crystal; system; functional; remark; net unpaired electron count at an internuclear distance of 0.4 Å
an isolated pair of neutral Mg and P atoms; lowest electronic state found, spin-unrestricted; scalar-relativistic LDA; unlike r2SCAN's; 3